Simulation summary

cubic Mn$_3$ZnN [No. 221] by PBEsol => bulk elastic modulus 190 GPa
Ag2BeSiTe4 [I-42m] by r²SCAN => mean atomic volume 28.2 Å³ per atom
triclinic AgNi$_2$TeO$_6$ [No. 1] by r2SCAN+U => modulus of rigidity 54 GPa, elastic modulus 146 GPa
orthorhombic TlIn$_2$GaSe$_4$(001) surface [No. 23] by r2SCAN+rVV10 => surface energy σ 0.32 J/m^2
rhombohedral magnesium thioaluminate [No. 166] by HSE06+D3 => net magnetization 0.00 μB/atom
TaBO4 [I41/amd] by r²SCAN => r2SCAN phonon thermal conductivity in the a direction at 300 K from Boltzmann transport theory 43.13 W/m·K, component of the lattice thermal conductivity tensor along b at 300 K (DFT-r2SCAN, BTE) 43.13 W/m·K, phonon thermal conductivity along the c axis at 300 K from r2SCAN Boltzmann transport calculations 51.80 W/m·K, mean free path above which phonons carry half of the heat at 300 K (Boltzmann transport, r²SCAN) 188.0 nm, r2SCAN BTE 4ph share of heat-carrying phonon scattering at T = 300 K 2.4 %, max. principal κ$_L$ (300 K, BTE, r2SCAN) 51.80 W/m·K
rutile TiO2 [P42/mnm] by GW (G0W0@r2SCAN) => calculated bandgap energy 3.38 eV [experimental value: band gap 3.0 eV (rutile, direct)]
orthorhombic La$_3$AsS$_6$ [No. 36], temperature: 300, mass of: As, mass: 10.0 by Boltzmann equation in r2SCAN+rVV10, with As's mass set to 10 => share of κ$_{lat}$ due to interband phonon tunnelling at 300 K (r2SCAN, Boltzmann equation, mass substitution on one element) 13.42 %, four-phonon contribution to the total scattering rate of heat-carrying phonons at 300 K with one element's mass modified (BTE, r2SCAN) 10.3 %, Λ$_{50}$ at 300 K (phonon BTE, r2SCAN, mass of one element changed) 28.2 nm, a-axis lattice thermal conductivity κ$_{lat}$ at 300 K with mass substitution on one element (r2SCAN, phonon BTE) 1.40 W/m·K, r2SCAN lattice thermal conductivity κ$_{lat}$ in the b direction at 300 K from the Boltzmann transport equation with one element's mass altered 1.33 W/m·K, c-axis lattice thermal conductivity at 300 K from the Boltzmann transport equation in r2SCAN with the atomic mass of one element altered 1.54 W/m·K
orthorhombic Bi$_3$InO$_7$ [No. 20] by r2SCAN+rVV10 => mean atomic volume 14.3 Å³ per atom
cubic Cu$_2$TiAl(110) surface [No. 225] by r²SCAN => surface energy σ 1.96 J/m^2
SrCdZn2O4 [I-42m] by r²SCAN => mass per unit volume 5.53 g/cm3, E$_{hull}$ (compound itself excluded from the hull) 126 meV/atom, atomisation energy per atom 3.88 eV per atom
tetragonal Al$_2$AsP [No. 122] by r2SCAN+rVV10 => formation energy from the elements -0.67 eV per atom
hexagonal IrAl$_3$ [No. 194], gap: HSE06, wavelength: 193, period: 100, width: 30, height: 150 by Meep, on r2SCAN => WGP extinction ratio at λ = 193 nm 25.4 dB, wire-grid pass-axis transmission (193 nm) 37 %
Sr2ZrPt7Ge3 [I-4m2] by r²SCAN => mass per unit volume 12.37 g/cm3, E$_{hull}$ (compound itself excluded from the hull) 3 meV/atom, atomisation energy per atom 5.61 eV per atom, electronic density of states at the Fermi level N(E$_F$) 0.37 per eV per atom
CoBe [Pm-3m], (110) surface by r²SCAN => workfunction 4.91 eV
orthorhombic Mg$_3$Au$_2$In [No. 26] by r²SCAN => formation energy from the elements -0.46 eV per atom
NiSn2 [Fm-3m] by PBEsol => modulus of rigidity 36 GPa, elastic modulus 97 GPa
hexagonal LuMn$_6$AlGe$_5$(0001) surface [No. 187] by r²SCAN => surface energy σ 1.38 J/m^2
monoclinic BaRh$_2$Si$_2$ [No. 14] by r²SCAN => mass per unit volume 6.49 g/cm3, E$_{hull}$ (compound itself excluded from the hull) -111 meV/atom, atomisation energy per atom 5.41 eV per atom, electronic density of states at the Fermi level N(E$_F$) 0.32 per eV per atom
rhombohedral Ba$_4$PtO$_6$ [No. 167] by r²SCAN => calculated bandgap energy 2.21 eV
LaCu3 [Pnma] by r²SCAN => bulk elastic modulus 86 GPa
orthorhombic Mg$_9$Ag$_{11}$In$_4$ [No. 65] by r²SCAN => mass per unit volume 6.77 g/cm3, E$_{hull}$ (compound itself excluded from the hull) 37 meV/atom, atomisation energy per atom 2.50 eV per atom, electronic density of states at the Fermi level N(E$_F$) 0.24 per eV per atom
monoclinic La$_8$Ru$_3$Ir$_2$ [No. 12] by r2SCAN, with independent particles => k (film, λ = 365 nm) 2.86, real part of the film's complex refractive index at 365 nm 2.46
rhombohedral HgGa$_2$Se$_2$ [No. 166] by rev-vdW-DF2 => net magnetization 0.00 μB/atom
monoclinic Ho$_2$MgTiO$_6$ [No. 14] by HSE06 => HSE06 lattice thermal conductivity in the a direction at 300 K from the phonon BTE 4.59 W/m·K, κ$_{lat}$ along the b axis at 300 K from the phonon Boltzmann equation in HSE06 4.61 W/m·K, lattice thermal conductivity along the c axis at 300 K (BTE, HSE06) 4.25 W/m·K, Λ at κ$_{cum}$/κ$_L$ = 0.5 (HSE06 phonon BTE, 300 K) 54.6 nm, average isotopically pure lattice thermal conductivity at 300 K (BTE, HSE06) 4.49 W/m·K, proportion of heat-carrying phonon scattering due to 4-phonon interactions at 300 K (Peierls-Boltzmann equation, HSE06 hybrid functional) 12.1 %
orthorhombic Al$_2$Se$_2$S [No. 44] by r²SCAN => net magnetization 0.00 μB/atom
monoclinic OsSbSe [No. 14] by HSE06 => calculated E$_g$^dir 1.93 eV
rhombohedral Y$_2$Ti$_2$Co$_{15}$(01-12) surface [No. 166] by r²SCAN => surface energy σ 2.12 J/m^2
Ti3C2S [P63/mmc] by r2SCAN+rVV10 => mean atomic volume 11.6 Å³ per atom
LiNbO3-type zinc metastannate by HSE06 => calculated bandgap energy 3.20 eV [experimental value: band gap 3.4 eV]
In2MoO6 [P42/mnm] by r²SCAN => electronic dielectric permittivity ε$_{el}$ (r2SCAN meta-GGA) 5.76
tetragonal CuZn$_2$GaTe$_4$ [No. 121] by r²SCAN => r2SCAN phonon thermal conductivity in the a direction at 300 K from Boltzmann transport theory 12.27 W/m·K, component of the lattice thermal conductivity tensor along b at 300 K (DFT-r2SCAN, BTE) 12.27 W/m·K, phonon thermal conductivity along the c axis at 300 K from r2SCAN Boltzmann transport calculations 12.13 W/m·K, mean free path above which phonons carry half of the heat at 300 K (Boltzmann transport, r²SCAN) 183.9 nm, average LTC at 300 K excluding isotope scattering, from r2SCAN Boltzmann transport calculations 12.53 W/m·K, r2SCAN BTE 4ph share of heat-carrying phonon scattering at T = 300 K 15.0 %